First-principles data

compound, space group, system, functional, result
SnPtS₃Te, "P3m1, No. 156", -, rev-vdW-DF2, density of states within about 0.4 eV of the Fermi level 0.367 states/eV per atom
Si₁₁C, "P3m1, No. 156", "As replacing Si (As_Si) (site 4 of 11), As doping level: 2.27%", GGA-PBEsol, density of states within about 0.4 eV of the Fermi level 0.122 states/eV per atom
Sr₂Co₂O₅, "Cm, No. 8", "Rh replacing Co (Rh_Co) (site 1 of 2), 1 out of 8", HSE, density of states within about 0.4 eV of the Fermi level 0.002 states/eV per atom; net spin moment of the cell 16 μB; largest spin moment on one atom 3.065 μB
Sc₄ZrAg₃, "P4/mmm, No. 123", -, r²SCAN, density of states within about 0.4 eV of the Fermi level 1.000 states/eV per atom
Zn₂CuAl₂Te₆, "P1, No. 1", -, DFT-LDA, density of states within about 0.4 eV of the Fermi level 0.364 states/eV per atom
Co2Hf3Si4, C2/m, -, DFT-LDA, density of states within about 0.4 eV of the Fermi level 0.574 states/eV per atom
Sc₆CoAg₂, "Amm2, No. 38", -, r²SCAN, density of states within about 0.4 eV of the Fermi level 1.324 states/eV per atom
HfPd₅Cu₂, "C2/m, No. 12", "neutral Hf monovacancy (V_Hf), supercell of 32 atoms", HSE, density of states within about 0.4 eV of the Fermi level 0.294 states/eV per atom